EuPt4Ag (space group F-43m, No. 216) was studied in HISS (remark: not the ground state), where its volume equals 18 Å³/atom.

Within AM05, ScPtAu2 (space group P4/mmm, No. 123) is found to have a calculated band gap of 0.0 eV.

Within r2SCAN+D3(BJ), HgN6 (space group P21/c) (remark: doubtful) is found to have a mean electron mass of 6.16 m_e.

Ta3N5 (space group Cmcm) (+3% uniaxial strain along [001]) was studied in r2SCAN meta-GGA, where its mean electron mass equals 0.43 m_e.

HfZr2In (space group P4/mmm, No. 123) was studied in HSE06 hybrid DFT (remark: doubtful: it includes the strain energy of another functional's geometry), where its energy of formation equals -0.2 eV/atom.

Within GGA-PBEsol, In2ZrTiF10 (space group C2/m, No. 12) is found to have an energy of formation of -3.0 eV/atom.

Within GGA-PBEsol, Zr2Mo2CrC5 (space group R3m) is found to have a density of states within about 0.2 eV of the Fermi level of 0.406 states/eV per atom, a spin polarisation near the Fermi level of 28.91 % and a largest spin moment on one atom of 1.578 μB.

Within MACE-MPA-0 (machine-learned potential), Co6PdNi (space group Pmm2, No. 25) is found to have a shear modulus (Hill average) of 87.26 GPa, a Young's modulus (Hill average) of 227.7 GPa, a Poisson's ratio (Hill average) of 0.304, a longitudinal speed of sound in a polycrystal of 5.769 km/s, a transverse speed of sound in a polycrystal of 3.059 km/s and an elastic Debye temperature of 450.3 K.